Task: estimate the PBEsol result for a step kink (step edge ∥ [1-11]) on the (110) surface of AlRu (Pm-3m) (unreconstructed, from the vicinal (10 7 -2) slab (kink spacing 12.0 Å, terrace width 8.9 Å), the kink type with 0.5 fewer Al atoms than bulk and terraces would give) (remark: not checked against measurements; not converged with the slab's thickness or the k-mesh; negative in at least one functional, perhaps from numerical error or the kinks' interaction; may include a rearrangement that the flat terrace's cell can't make; depends on the convention for the step's length, here its perpendicular projection).
Answer: kink formation energy at chemical potentials midway between the pure elements' limits 876 meV

Q: What does PBEsol give for a step kink (step edge ∥ [1-11]) on the (110) surface of AlNi (Pm-3m) (unreconstructed vicinal (6 5 -2) surface, kink spacing 8.3 Å, terrace width 7.7 Å, kink with 0.5 extra Al atoms relative to bulk and terraces) (remark: not checked against measurements; not converged with the slab's thickness or the k-mesh; negative in at least one functional, perhaps from numerical error or the kinks' interaction; depends on the convention for the step's length, here its perpendicular projection)?
A: The kink formation energy at chemical potentials midway between the pure elements' limits is -13 meV.